{"compound": "amorphous InGaZnO4 with 6.9 OH per nm²", "system": "etch step *In + *OH + HF(g) + H2O(g) → *In-F + H2O(g) + H2O(g) (HF turning OH into H2O, with H2O as the proton's relay, with its F going to In), 1.16 nm² cell", "method": "r2SCAN+rVV10", "remark": "one patch of a glass that a learned potential made; the saddle covers only a later part of the step; the surface is metastable, as it has a lower form", "r(O-Zn) at the TS, bond broken [Å]": 3.55, "minimum possible magnitude of the TS imaginary frequency [cm⁻¹]": 64}
{"compound": "fluorinated wurtzite ZnO(10-10) with 11.9 F/nm²", "system": "ligand transfer F* + Hacac → acac* + HF, which hands acac to a top Zn atom (originally bonded to 4 F and 1 O), 1.34 nm² cell", "method": "r2SCAN+rVV10", "remark": "the surface is metastable, as it has a lower form", "oxygen-zinc distance in the transition-state geometry, for the bond that forms [Å]": 1.93, "hydrogen-fluorine distance in the transition-state geometry, for the bond that forms [Å]": 1.25, "r(H-O) at the TS, bond broken [Å]": 1.10, "r‡(F-Zn), shorter of two cleaved bonds [Å]": 1.95, "F-Zn distance at the transition state, a bond that the reaction breaks, longer of two [Å]": 2.55, "minimum possible magnitude of the TS imaginary frequency [cm⁻¹]": 50}